First-principles data

Task: estimate the r²SCAN+rVV10 result for C₂₀H₁₂CuN₂O₄ in C2/c.
Answer: depth of the other spin channel's band edge below the valence band maximum 0.45 eV and energy separation between the spin-up and spin-down conduction band minima 0.13 eV

Q: What does r²SCAN+rVV10 give for Pu₂Cl₅ in C2/c?
A: The conduction-band effective mass is 39.00 m_0.

Q: What does r2SCAN give for LaScPd₂Ge₂ in P-3m1?
A: The 400–700 nm absorption cross section per volume of a sphere in water in the small-particle limit is 15 μm²/μm³ and the 700–1350 nm absorption cross section per volume of a sphere in water in the small-particle limit is 8.7 μm²/μm³.

Task: estimate the r²SCAN+rVV10 result for TlLaTeS in R-3m.
Answer: mh* (ab plane) 0.55 m_0 and hole effective mass along [001] 0.58 m_0

Task: estimate the r²SCAN+rVV10 shifted to the HSE06 gap result for Sr3BiAs in P21/c.
Answer: principal refractive index at 589 nm (axis inclined 23° to c) 3.29, real part of the refractive index for E ∥ b at 589 nm 3.39 and refractive index at 589 nm in a direction 32° from the a axis 3.72

Q: What does r2SCAN give for Pd₂AgAu in R3m?
A: The ε2 at 3 eV excluding the intraband (Drude) term is 8.9 and the ε2 at 5 eV excluding the intraband (Drude) term is 4.5.

Q: What does r²SCAN+U give for Mn₂O(PO₄) in C2/c?
A: The conduction-band effective mass is 4.10 m_0.

Task: estimate the r2SCAN result for MgCo₃Ru₃P₄ in P-6m2.
Answer: Co-3d N(EF) per eV per Co atom 0.96, Ru-4d N(EF) per eV per Ru atom 0.85 and P-3p N(EF) per eV per P atom 0.14